First-principles data

## cubic spinel ZnIn₂O₄
revPBE results
remark: doubtful: it includes the strain energy of another functional's geometry
formation energy: -1.4 eV per atom

## Hg₂SO₄ [No. 13]
LDA results
computed direct band gap: 2.660 eV

## ordered W₀.₅Mo₀.₅S₁.₇₅Se₀.₂₅ [No. 6], -1% equibiaxial strain in (001)
rev-vdW-DF2 results
computed energy gap: 0.8 eV

## ordered Ga₀.₅Al₀.₅P [No. 8]
PBEsol results
crystal density: 3.246 g/cm³
mean nearest-neighbour distance: 2.358 Å
cell parameter a: 14.31 Å
unit cell dimension b: 3.848 Å
unit-cell edge length c: 9.192 Å
interaxial angle β in the conventional cell: 105.8 °

## Rb₂PdCl₄ [No. 123], +1.6% equibiaxial strain in (001)
PBE results
E_strained − E_unstrained: 0.404 meV atom⁻¹
mean biaxial stress (tension positive): 0.327 GPa

## ordered Mg₀.₅Zn₀.₅SiO₃ [No. 146]
HSE06@PBE results
computed direct band gap: 6.762 eV

## ScAlP₂ [No. 156]
GW (G0W0 from PBE) results
computed energy gap: 2.5 eV

## SiIn [No. 216]
r2SCAN+rVV10 results
N(E) within ~0.2 eV of E_F: 0.623 states/eV per atom
mean Fermi velocity ⟨v_F⟩: 7.555 10⁵ m/s

## SnC₂O₆ [No. 21]
SCAN results
remark: doubtful: it includes the strain energy of another functional's geometry
formation energy: -0.9 eV per atom

## SiO2 [P6222], -2% biaxial strain in the (0001) plane
PBE+D3(BJ) results
average electron effective mass: 1.05 m₀
experiment: SiO2 (amorphous): electron mass = 0.5 m_e (film, tunnelling effective mass, thermally grown thin oxide, Fowler-Nordheim tunnelling)

## ScTaO₄ [No. 115], at 10 GPa
LDA results
computed energy gap: 2.4 eV

## TiSn₂SiO₈ [No. 156], at 3 GPa
rigid-ion Morse (force field) results
volume per atom: 23 A^3/atom

## ZrTaNbN3 [C2/c]
LDA results
N(E) within ~0.4 eV of E_F: 0.332 states/eV per atom

## orthorhombic TiNiSi [No. 62], -1.5% equibiaxial strain in (100)
PBE results
N(E) within ~0.4 eV of E_F: 0.537 states/eV per atom
E_strained − E_unstrained: 6.690 meV atom⁻¹
mean biaxial stress (tension positive): -5.309 GPa

## PbTe [No. 194], -1.5% equibiaxial strain in (0001)
GFN1-xTB (tight binding) results
E_strained − E_unstrained: 3.198 meV atom⁻¹
mean biaxial stress (tension positive): -1.157 GPa

## Si3C2Ge [Pmm2], -0.8% biaxial strain in the (010) plane
PBEsol results
N(E) within ~0.4 eV of E_F: 0.137 states/eV per atom

## orthorhombic ZnSnN2 [Pna21]
PBE+D3(BJ) results
computed energy gap: 0.2 eV

## Mg₂ZrSiO₆ [No. 25]
MACE-MPA-0+D3(BJ) (machine-learned potential) results
lowest zone-center optical phonon frequency (negative if imaginary): -128.3 cm-1

## ordered BaZr₀.₅Ti₀.₅O₃ [No. 225], -1.5% [110] uniaxial strain, lateral dimensions fixed
LDA results
mean nearest-neighbour distance: 2.137 Å
shortest O–neighbor distance in the first coordination shell: 1.947 Å
longest O bond length in the first coordination shell: 2.081 Å

## MnPS₃ [No. 12], +1.5% [010] uniaxial strain, lateral dimensions fixed
rev-vdW-DF2 results
magnetic moment: 0.0 μ_B/atom

## Hf₆ZrN₇ [No. 12], +1.6% equibiaxial strain in (001)
r²SCAN results
longest Hf bond length in the first coordination shell: 2.298 Å
ε_zz (z normal to the (001) plane): -1.061 %

## Na3SbS4 [I-43m]
rSCAN results
remark: doubtful
average electron effective mass: 0.86 m₀

## ordered Si₀.₅Ge₀.₁₂₅Sn₀.₃₇₅ [No. 160], -1.6% equibiaxial strain in (0001)
r²SCAN results
N(E) within ~0.2 eV of E_F: 0.177 states/eV per atom

## ordered W₀.₅Mo₀.₅C [No. 25], ε_[010] = -0.8%, uniaxial
r²SCAN results
volume per atom: 10 A^3/atom